DFT results

Task: estimate the harmonic transition-state theory on RPBE//rev-vdW-DF2 result for the reaction CCHCH2CCCHCHC* → CCH2CHC* + CCHCHC* on Ru(0001) (remark: close to its periodic image, so may depend on the cell's size).
Answer: base-10 logarithm of the forward reaction rate constant in s⁻¹ at 200 °C 4.4, base-10 logarithm of the forward reaction rate constant in s⁻¹ at 300 °C 5.9, base-10 logarithm of the forward reaction rate constant in s⁻¹ at 400 °C 7.0 and log10 of the site-normalized backward rate constant in s⁻¹ at unit coverages, 300 °C 0.6

Q: What does harmonic transition-state theory on rev-vdW-DF2 give for splitting of Rh(CH₂CHCH₂)₃* into co-products Rh(CH₂CHCH₂)₂* and CH₂CHCH₂* on the (111) face of rhodium (remark: this method missed its lab check on barriers; it probably has a faster way to split; the saddle is mainly another motion than the bond's breaking)?
A: The base-10 logarithm of the forward reaction rate constant in s⁻¹ at 200 °C is 8.5, the base-10 logarithm of the forward reaction rate constant in s⁻¹ at 300 °C is 9.2, the base-10 logarithm of the forward reaction rate constant in s⁻¹ at 400 °C is 9.8, the log10 of the site-normalized backward rate constant in s⁻¹ at unit coverages, 300 °C is -13.4 and the log10 of the reaction probability per incident gas molecule at 300 °C is 0.0.

Q: What does harmonic transition-state theory on rev-vdW-DF2 give for the decomposition of surface-bound CH₃C(CH₂)OH to surface-bound CH₃C(CH)OH and hydrogen adatom on Mo(110) (remark: this method missed its lab check on barriers)?
A: The base-10 logarithm of the forward reaction rate constant in s⁻¹ at 200 °C is 10.3, the base-10 logarithm of the forward reaction rate constant in s⁻¹ at 300 °C is 10.9, the base-10 logarithm of the forward reaction rate constant in s⁻¹ at 400 °C is 11.3, the log10 of the site-normalized backward rate constant in s⁻¹ at unit coverages, 300 °C is 4.8 and the log10 of the reaction probability per incident gas molecule at 300 °C is 0.0.